First-principles data

Task: estimate the r2SCAN result for a (101) slab of Hf$_{5}$TaFe$_{4}$ in P4/mmm (9.2 Å thick film).
Answer: surface energy per unit area 2.9 J/m²

Task: estimate the LDA result for the (001) surface of Ta10W in C2/m (6.2 Å film) (remark: doubtful: it includes the strain energy of another functional's geometry).
Answer: surface energy per unit area 3.3 J/m²

Q: What does HSE06 give for a (11$\bar{2}$0) slab of Zr$_{3}$TaC$_{2}$N$_{2}$ in R$\bar{3}$m (6.4 Å thick film) (remark: doubtful: it includes the strain energy of another functional's geometry)?
A: The surface energy per unit area is 3.2 J/m².

Task: estimate the TM result for the (100) surface of LaGa2Al4 in Cmmm (4.2 Å film) (remark: doubtful: it includes the strain energy of another functional's geometry).
Answer: surface energy per unit area 1.2 J/m²

Task: estimate the MACE-MPA-0 (machine-learned potential) result for a (100) slab of AgCuAl in I4mm (6.3 Å thick film).
Answer: surface energy per unit area 1.2 J/m²

Task: estimate the HSEsol result for a (110) slab of rutile ruthenia (9.5 Å thick film) (remark: doubtful: it includes the strain energy of another functional's geometry).
Answer: surface energy per unit area 1.8 J/m²

Task: estimate the PBEsol+SOC result for a (11$\bar{2}$0) slab of beta-uranium disilicide in P6/mmm (8.0 Å thick film) (remark: doubtful: differences from other cells or methods may come from unequal k-meshes, smearings or other settings).
Answer: surface energy per unit area 1.6 J/m²

Q: What does BLYP give for a (111) slab of Mg$_{2}$RuH$_{6}$ in Fm$\bar{3}$m (7.6 Å thick film) (remark: doubtful: it includes the strain energy of another functional's geometry)?
A: The surface energy per unit area is 0.3 J/m².

Q: What does HSE06 give for a (11$\bar{2}$0) slab of EuCdPb in P6$_{3}$mc (10.0 Å thick film) (remark: doubtful: it includes the strain energy of another functional's geometry)?
A: The surface energy per unit area is 0.7 J/m².

Task: estimate the PBEsol result for a (100) slab of Au$_{2}$Cu$_{8}$Si in C2/m (12.7 Å thick film).
Answer: surface energy per unit area 1.6 J/m²

Task: estimate the r2SCAN+SOC result for the (001) surface of PtPd3Ag2 in P21/m (8.4 Å film) (remark: doubtful: it includes the strain energy of another functional's geometry).
Answer: surface energy per unit area 1.5 J/m²

Task: estimate the r2SCAN result for a (010) slab of V$_{5}$Ni in Cmmm (12.0 Å thick film).
Answer: surface energy per unit area 3.1 J/m²

Task: estimate the r2SCAN result for the (110) surface of Mo2Pd3 in I4/mmm (7.7 Å film).
Answer: surface energy per unit area 2.2 J/m²

Q: What does HSE06 give for a (10$\bar{1}$0) slab of Hf$_{3}$Cu$_{4}$Si$_{2}$ in P$\bar{6}$2m (10.8 Å thick film) (remark: doubtful: it includes the strain energy of another functional's geometry)?
A: The surface energy per unit area is 2.4 J/m².

Task: estimate the r2SCAN result for a (100) slab of SrRu$_{2}$SiP in I4mm (8.2 Å thick film).
Answer: surface energy per unit area 1.8 J/m²

Q: What does r2SCAN give for a (110) slab of ordered CuS$_{0.5}$Te$_{0.5}$ in I$\bar{4}$2d (7.7 Å thick film)?
A: The surface energy per unit area is 0.4 J/m².

Q: What does HSE06 give for the (110) surface of TiPdSi in Pnma (4.8 Å film) (remark: doubtful: it includes the strain energy of another functional's geometry)?
A: The surface energy per unit area is 2.1 J/m².

Q: What does EAM (force field) give for a (100) slab of CoNi$_{3}$Cu$_{2}$ in Pmn2$_{1}$ (6.2 Å thick film)?
A: The surface energy per unit area is 1.9 J/m².

Task: estimate the HSE06 result for a (010) slab of Ru$_{3}$CuAl$_{8}$ in Immm (4.2 Å thick film) (remark: doubtful: it includes the strain energy of another functional's geometry).
Answer: surface energy per unit area 1.7 J/m²

Task: estimate the r2SCAN result for the (101) surface of Sc5Si3 in I4/mcm (9.5 Å film).
Answer: surface energy per unit area 1.4 J/m²

Q: What does r2SCAN give for a (110) slab of AgCu$_{7}$ in P4/mmm (9.2 Å thick film)?
A: The surface energy per unit area is 1.5 J/m².

Q: What does LDA give for the (100) surface of CdZn4SSe4 in I-4m2 (8.0 Å film) (remark: doubtful: it includes the strain energy of another functional's geometry)?
A: The surface energy per unit area is 0.5 J/m².

Q: What does r2SCAN give for a (100) slab of Pt$_{3}$Au$_{2}$Cu$_{4}$ in C2/m (8.0 Å thick film)?
A: The surface energy per unit area is 1.7 J/m².

Q: What does PBEsol give for a (11$\bar{2}$0) slab of RbMgSbBr$_{6}$ in P312 (3.5 Å thick film) (remark: doubtful: the cell's symmetry or starting geometry may have kept it from a lower structure)?
A: The surface energy per unit area is 0.2 J/m².